crystal & case & method & remark & result \\
\hline
perovskite CaTiO3 with 1 Na for Ca and 1 Ta for Ti in 8 formula units & one quasi-random cell, stress-free, space group P1, pseudocubic axes a ≤ b ≤ c & DFT (LDA) & not checked against measurements; the perovskite cell's tilts and polarity may come from its cation order & average inter-octahedral bond angle at the shared anions 153.0 deg; maximum deviation from 90° of the angles between lattice vectors 1.2 deg \\
K-doped perovskite CaTiO$_3$ with 1 V_O (2 K_Ca per 8 f.u.) & lowest arrangement found, stress-free, space group Pm, pseudocubic axes a ≤ b ≤ c & DFT-PBEsol & not checked against measurements; the perovskite cell's tilts and polarity may come from its cation order & average inter-octahedral bond angle at the shared anions 159.3 deg \\
perovskite (CaTiO$_3$)_8 cell with 2 H inserted interstitially and 1 of the Ca sites left empty & lowest arrangement found, stress-free, space group P1, pseudocubic axes a ≤ b ≤ c & DFT-PBEsol & not checked against measurements; the perovskite cell's tilts and polarity may come from its cation order & average inter-octahedral bond angle at the shared anions 152.3 deg; maximum deviation from 90° of the angles between lattice vectors 1.0 deg \\
(La, Ga) co-substituted perovskite CaTiO$_3$ (1 La on Ca sites and 1 Ga on Ti sites per 8 formula units) & one quasi-random cell, stress-free, space group P1, pseudocubic axes a ≤ b ≤ c & r2SCAN+rVV10 & not checked against measurements; the perovskite cell's tilts and polarity may come from its cation order & average inter-octahedral bond angle at the shared anions 155.1 deg; maximum deviation from 90° of the angles between lattice vectors 0.8 deg \\